Simulation summary

Q: What does r2SCAN+rVV10 give for triclinic C16H28N2O4 [P-1]?
A: The elastic constant (C45) is 3.2 GPa, the elastic constant (C46) is -2.9 GPa and the elastic constant (C56) is -2.1 GPa.

Q: What does r2SCAN+rVV10 give for monoclinic C9H4CoN2O4 [P21/c]?
A: The formation energy is -0.4 eV/atom.